| Formula | Theory | Result |
|---|---|---|
| Pnma Co2Si(001) on Pm-3m K3OI(100) | r2SCAN+rVV10 | shortest distance across 1.71 Å; interface dipole 4.15 eV |
| orthorhombic Cr3C2(001)/cubic C(100) stack | r2SCAN+rVV10 | shortest distance across 1.49 Å |
| Pm-3m YPd3(100) on P42/mnm MgSb2O6(100) | r2SCAN+rVV10 | shortest distance across 2.15 Å; interface dipole -2.72 eV |
| P21/m Nb2Se3(10-1) on Aea2 Si2CN4(100) | r2SCAN+rVV10 | shortest distance across 2.24 Å; interface dipole -0.74 eV |
| bct Pa(110)/tetragonal MgF2(101) stack | r2SCAN+rVV10 | shortest distance across 2.49 Å; interface dipole 0.42 eV |
| hexagonal Tb(10-10)/rhombohedral NaTmS2(10-14) stack | r2SCAN+rVV10 | shortest distance across 2.78 Å; interface dipole 0.63 eV |
| hexagonal C(0001)/cubic SrN2O6(111) stack | r2SCAN+rVV10 | shortest distance across 3.07 Å; interface dipole -0.36 eV |
| monoclinic Co2Al9(101)/hexagonal LiO(0001) stack | r2SCAN+rVV10 | shortest distance across 1.76 Å; interface dipole 2.98 eV |
| orthorhombic Cr3C2(100)/orthorhombic Sc2Te3(001) stack | r2SCAN+rVV10 | shortest distance across 2.27 Å; interface dipole -0.47 eV |
| hexagonal MgB2(10-11)/half-Heusler LiZnN(110) stack | r2SCAN+rVV10 | shortest distance across 1.50 Å; interface dipole 0.87 eV |
| cubic NdB6(111)/orthorhombic Si2N2O(010) stack | r2SCAN+rVV10 | shortest distance across 1.58 Å; interface dipole -1.44 eV |
| orthorhombic LaRh(010)/rhombohedral Bi4Te3(10-11) stack | r2SCAN+rVV10 | shortest distance across 2.67 Å; interface dipole -1.72 eV |
| R-3m PdCoO2(01-15) on R-3m Bi2Se3(0001) | r2SCAN+rVV10 | shortest distance across 2.35 Å; interface dipole -0.90 eV |
| orthorhombic Pd2B(010)/orthorhombic CsO(011) stack | r2SCAN+rVV10 | shortest distance across 2.37 Å; interface dipole 3.13 eV |
| trigonal TiSe2(0001)/monoclinic ZnSiO3(010) stack | r2SCAN+rVV10 | shortest distance across 2.75 Å; interface dipole -0.42 eV |
| cubic Ir(100)/cubic MnSe(100) stack | r2SCAN+rVV10 | shortest distance across 2.65 Å; interface dipole 2.01 eV |